{"compound": "Ni-Cu-Zn-Ga compound NiCuZnGa", "space_group": "P4mm, #99", "method": "DFT (r2SCAN)", "4s-projected electron count per Ga site in the occupied bands": 1.2, "occupied Ga 4s band center relative to the Fermi level [eV]": -7.68, "4p-projected electron count per Ga site in the occupied bands": 2.7, "occupied Ga 4p band center relative to the Fermi level [eV]": -4.58}
{"compound": "cobalt niobium sulfide (CoNb₃S₆)", "space_group": "P6₃22, #182", "method": "DFT (r2SCAN)", "3d-projected electron count per Co site in the occupied bands": 7.6, "occupied Co 3d band center relative to the Fermi level [eV]": -2.39, "4d-projected electron count per Nb site in the occupied bands": 4.1, "3p-projected electron count per S site in the occupied bands": 4.5, "occupied S 3p band center relative to the Fermi level [eV]": -3.85}
{"compound": "barium indium tin oxide (Ba₂InSnO₆)", "space_group": "Fm3̄m, #225", "method": "DFT (r2SCAN)", "5p-projected electron count per Ba site in the occupied bands": 5.9, "occupied Ba 5p band center relative to the Fermi level [eV]": -10.33, "5s-projected electron count per In site in the occupied bands": 0.5, "occupied In 5s band center relative to the Fermi level [eV]": -5.31, "5p-projected electron count per In site in the occupied bands": 0.7, "occupied In 5p band center relative to the Fermi level [eV]": -3.10}
{"compound": "platinum bismuth selenide (PtBi₂Se)", "space_group": "R3̄m, #166", "method": "r²SCAN+rVV10", "4p-projected electron count per Se site in the occupied bands": 4.4, "occupied Se 4p band center relative to the Fermi level [eV]": -2.98}
{"compound": "chalcopyrite CdSiAs₂", "method": "DFT (r2SCAN)", "4d-projected electron count per Cd site in the occupied bands": 10, "band center ε_4d − E_VBM of occupied Cd states [eV]": -8.52, "3p-projected electron count per Si site in the occupied bands": 2.4, "4s-projected electron count per As site in the occupied bands": 1.6, "band center ε_4s − E_VBM of occupied As states [eV]": -10.91, "4p-projected electron count per As site in the occupied bands": 4.0}
{"compound": "niobium tin antimonide (Nb₆SnSb)", "space_group": "Pm3̄, #200", "method": "DFT (r2SCAN)", "4d-projected electron count per Nb site in the occupied bands": 4.3, "occupied Nb 4d band center relative to the Fermi level [eV]": -1.75, "5s-projected electron count per Sn site in the occupied bands": 1.2, "occupied Sn 5s band center relative to the Fermi level [eV]": -8.33, "5p-projected electron count per Sn site in the occupied bands": 2.9, "occupied Sn 5p band center relative to the Fermi level [eV]": -3.08}
{"compound": "chromium palladium antimonide (CrPd₅Sb)", "space_group": "P4/mmm, #123", "method": "DFT (r2SCAN)", "5p-projected electron count per Sb site in the occupied bands": 3.2, "occupied Sb 5p band center relative to the Fermi level [eV]": -4.34}
{"compound": "scandium hafnium phosphide (Sc₂HfP)", "space_group": "Cmcm, #63", "method": "DFT (r2SCAN)", "3d-projected electron count per Sc site in the occupied bands": 1.9, "occupied Sc 3d band center relative to the Fermi level [eV]": -1.45, "5d-projected electron count per Hf site in the occupied bands": 3.1, "occupied Hf 5d band center relative to the Fermi level [eV]": -1.47, "3p-projected electron count per P site in the occupied bands": 3.9, "occupied P 3p band center relative to the Fermi level [eV]": -3.86}
{"compound": "lithium nickel palladium oxide (Li₄NiPdO₆)", "space_group": "C2, #5", "method": "r²SCAN+U", "3d-projected electron count per Ni site in the occupied bands": 8.0, "band center ε_3d − E_VBM of occupied Ni states [eV]": -3.87, "4d-projected electron count per Pd site in the occupied bands": 7.9, "band center ε_4d − E_VBM of occupied Pd states [eV]": -3.76, "2p-projected electron count per O site in the occupied bands": 5.0, "band center ε_2p − E_VBM of occupied O states [eV]": -2.76}
{"compound": "Ce5N4F", "space_group": "C2/m", "method": "DFT (r2SCAN)", "5d-projected electron count per Ce site in the occupied bands": 1.7, "occupied Ce 5d band center relative to the Fermi level [eV]": -2.68, "4f-projected electron count per Ce site in the occupied bands": 1.1, "occupied Ce 4f band center relative to the Fermi level [eV]": -0.80, "2p-projected electron count per N site in the occupied bands": 3.9, "occupied N 2p band center relative to the Fermi level [eV]": -3.21}
{"compound": "K₄Pa₃Si₄O₁₇", "space_group": "C2/m, #12", "method": "DFT (r2SCAN)", "3p-projected electron count per Si site in the occupied bands": 0.9, "band center ε_3p − E_VBM of occupied Si states [eV]": -7.50, "2p-projected electron count per O site in the occupied bands": 4.9, "band center ε_2p − E_VBM of occupied O states [eV]": -5.79}
{"compound": "lithium cerium manganese chloride (Li₂CeMnCl₈)", "space_group": "P2/m, #10", "method": "r²SCAN+U+rVV10", "5d-projected electron count per Ce site in the occupied bands": 2.0, "4f-projected electron count per Ce site in the occupied bands": 1.0, "band center ε_4f − E_VBM of occupied Ce states [eV]": -2.03, "3d-projected electron count per Mn site in the occupied bands": 5.2, "band center ε_3d − E_VBM of occupied Mn states [eV]": -3.01, "3p-projected electron count per Cl site in the occupied bands": 5.5}
{"compound": "sodium yttrium tin bromide (NaYSn₂Br₈)", "space_group": "P2/m, #10", "method": "r²SCAN+rVV10", "4d-projected electron count per Y site in the occupied bands": 1.7, "5s-projected electron count per Sn site in the occupied bands": 2.0, "band center ε_5s − E_VBM of occupied Sn states [eV]": -4.95, "5p-projected electron count per Sn site in the occupied bands": 1.4, "4p-projected electron count per Br site in the occupied bands": 5.4, "band center ε_4p − E_VBM of occupied Br states [eV]": -2.28}
{"compound": "La-Ni compound La₂Ni", "space_group": "C2/m, #12", "method": "DFT (r2SCAN)", "5d-projected electron count per La site in the occupied bands": 2.3, "occupied La 5d band center relative to the Fermi level [eV]": -1.48, "4f-projected electron count per La site in the occupied bands": 0.2, "occupied La 4f band center relative to the Fermi level [eV]": -1.31, "3d-projected electron count per Ni site in the occupied bands": 8.8, "occupied Ni 3d band center relative to the Fermi level [eV]": -1.98}
{"compound": "lithium barium indium bromide (LiBaInBr₄)", "space_group": "P2₁/m, #11", "method": "r²SCAN+rVV10", "5p-projected electron count per Ba site in the occupied bands": 6.0, "band center ε_5p − E_VBM of occupied Ba states [eV]": -12.14, "5s-projected electron count per In site in the occupied bands": 1.9, "band center ε_5s − E_VBM of occupied In states [eV]": -2.13, "5p-projected electron count per In site in the occupied bands": 0.8, "4p-projected electron count per Br site in the occupied bands": 5.7}
{"compound": "La-Cu-Zn compound LaCu₂Zn₁₀", "space_group": "Fmmm, #69", "method": "DFT (r2SCAN)", "3d-projected electron count per Zn site in the occupied bands": 10, "occupied Zn 3d band center relative to the Fermi level [eV]": -7.56}
{"compound": "Sc₇C₂Sb₃", "space_group": "Cmmm, #65", "method": "DFT (r2SCAN)", "5p-projected electron count per Sb site in the occupied bands": 3.9, "occupied Sb 5p band center relative to the Fermi level [eV]": -3.60}
{"compound": "indium rhodium telluride (InRh₃Te₅)", "space_group": "P2/m, #10", "method": "DFT (r2SCAN)", "5s-projected electron count per In site in the occupied bands": 1.4, "occupied In 5s band center relative to the Fermi level [eV]": -5.22, "5p-projected electron count per In site in the occupied bands": 1.8, "4d-projected electron count per Rh site in the occupied bands": 8.4, "occupied Rh 4d band center relative to the Fermi level [eV]": -3.04, "5s-projected electron count per Te site in the occupied bands": 1.8}
{"compound": "mercury beryllium telluride (HgBeTe₂)", "space_group": "Cm, #8", "method": "r²SCAN+rVV10", "5d-projected electron count per Hg site in the occupied bands": 10, "band center ε_5d − E_VBM of occupied Hg states [eV]": -7.22, "5s-projected electron count per Te site in the occupied bands": 1.7, "band center ε_5s − E_VBM of occupied Te states [eV]": -11.59, "5p-projected electron count per Te site in the occupied bands": 4.5, "band center ε_5p − E_VBM of occupied Te states [eV]": -2.88}
{"compound": "MnCuAuGa", "space_group": "F-43m", "method": "DFT (r2SCAN)", "3d-projected electron count per Mn site in the occupied bands": 5.6, "occupied Mn 3d band center relative to the Fermi level [eV]": -3.30, "3d-projected electron count per Cu site in the occupied bands": 9.8, "occupied Cu 3d band center relative to the Fermi level [eV]": -3.25, "5d-projected electron count per Au site in the occupied bands": 9.6, "occupied Au 5d band center relative to the Fermi level [eV]": -5.72}
{"compound": "La-Zn-Al-Sn compound La₂Zn₄Al₃Sn", "space_group": "P4̄m2, #115", "method": "DFT (r2SCAN)", "3p-projected electron count per Al site in the occupied bands": 2.7, "occupied Al 3p band center relative to the Fermi level [eV]": -2.71, "5s-projected electron count per Sn site in the occupied bands": 1.4, "occupied Sn 5s band center relative to the Fermi level [eV]": -7.94, "5p-projected electron count per Sn site in the occupied bands": 3.1, "occupied Sn 5p band center relative to the Fermi level [eV]": -3.49}
{"compound": "TiV2Se4S2", "space_group": "P3m1", "method": "r²SCAN+rVV10", "3d-projected electron count per Ti site in the occupied bands": 2.6, "3d-projected electron count per V site in the occupied bands": 3.8, "occupied V 3d band center relative to the Fermi level [eV]": -2.12, "4p-projected electron count per Se site in the occupied bands": 4.4, "occupied Se 4p band center relative to the Fermi level [eV]": -2.95, "3p-projected electron count per S site in the occupied bands": 4.5}
{"compound": "Sc-Rh-Zn-In compound Sc₂Rh₄ZnIn", "space_group": "R3̄m, #166", "method": "DFT (r2SCAN)", "3d-projected electron count per Sc site in the occupied bands": 1.8, "occupied Sc 3d band center relative to the Fermi level [eV]": -2.42, "4d-projected electron count per Rh site in the occupied bands": 8.5, "occupied Rh 4d band center relative to the Fermi level [eV]": -2.22, "3d-projected electron count per Zn site in the occupied bands": 10, "occupied Zn 3d band center relative to the Fermi level [eV]": -6.67}
{"compound": "(C6H10N2)Cl2", "space_group": "P-1", "method": "r²SCAN+rVV10", "3p-projected electron count per Cl site in the occupied bands": 5.7, "band center ε_3p − E_VBM of occupied Cl states [eV]": -0.86}
{"compound": "Rh-Pt-Zn-Al compound RhPtZnAl", "space_group": "P4mm, #99", "method": "DFT (r2SCAN)", "4d-projected electron count per Rh site in the occupied bands": 8.6, "occupied Rh 4d band center relative to the Fermi level [eV]": -2.98, "5d-projected electron count per Pt site in the occupied bands": 9.2, "occupied Pt 5d band center relative to the Fermi level [eV]": -4.13, "3d-projected electron count per Zn site in the occupied bands": 10, "occupied Zn 3d band center relative to the Fermi level [eV]": -7.61}
{"compound": "cobalt zinc germanide (CoZnGe)", "space_group": "P4₂/mmc, #131", "method": "DFT (r2SCAN)", "4p-projected electron count per Ge site in the occupied bands": 3.3, "occupied Ge 4p band center relative to the Fermi level [eV]": -4.11}
{"compound": "TaS₄I", "space_group": "C2/c, #15", "method": "r²SCAN+rVV10", "5d-projected electron count per Ta site in the occupied bands": 3.8, "3p-projected electron count per S site in the occupied bands": 4.2, "occupied S 3p band center relative to the Fermi level [eV]": -4.32, "5p-projected electron count per I site in the occupied bands": 5.1, "occupied I 5p band center relative to the Fermi level [eV]": -2.34}
{"compound": "CaYRu2In4", "space_group": "Amm2", "method": "DFT (r2SCAN)", "4d-projected electron count per Y site in the occupied bands": 2.0, "occupied Y 4d band center relative to the Fermi level [eV]": -2.30, "4d-projected electron count per Ru site in the occupied bands": 7.7, "occupied Ru 4d band center relative to the Fermi level [eV]": -1.60, "5s-projected electron count per In site in the occupied bands": 1.1, "occupied In 5s band center relative to the Fermi level [eV]": -5.76}
{"compound": "Ni-Pt-Cu compound NiPt₂Cu₂", "space_group": "C2/m, #12", "method": "DFT (r2SCAN)", "3d-projected electron count per Ni site in the occupied bands": 8.8, "occupied Ni 3d band center relative to the Fermi level [eV]": -1.91, "5d-projected electron count per Pt site in the occupied bands": 9.1, "occupied Pt 5d band center relative to the Fermi level [eV]": -3.44, "3d-projected electron count per Cu site in the occupied bands": 9.7, "occupied Cu 3d band center relative to the Fermi level [eV]": -2.61}
{"compound": "strontium nickel gallium germanide (Sr₂Ni₄Ga₃Ge)", "space_group": "P4̄m2, #115", "method": "DFT (r2SCAN)", "3d-projected electron count per Ni site in the occupied bands": 8.9, "occupied Ni 3d band center relative to the Fermi level [eV]": -1.77, "4s-projected electron count per Ga site in the occupied bands": 1.4, "occupied Ga 4s band center relative to the Fermi level [eV]": -6.49, "4p-projected electron count per Ga site in the occupied bands": 2.5, "occupied Ga 4p band center relative to the Fermi level [eV]": -2.57}
{"compound": "Bi3ScCr2O12", "space_group": "C2/c", "method": "DFT (r2SCAN)", "6s-projected electron count per Bi site in the occupied bands": 1.7, "band center ε_6s − E_VBM of occupied Bi states [eV]": -7.78, "6p-projected electron count per Bi site in the occupied bands": 1.2, "band center ε_6p − E_VBM of occupied Bi states [eV]": -3.60, "3d-projected electron count per Sc site in the occupied bands": 1.1, "band center ε_3d − E_VBM of occupied Sc states [eV]": -2.57}
{"compound": "Na2Cu2MnTe4", "space_group": "C2/m", "method": "DFT (r2SCAN)", "5p-projected electron count per Te site in the occupied bands": 4.8, "occupied Te 5p band center relative to the Fermi level [eV]": -2.65}